We ran r²SCANh on InAlTe₃ (space group Cc) and found that its theoretical energy band gap is 1.97 eV.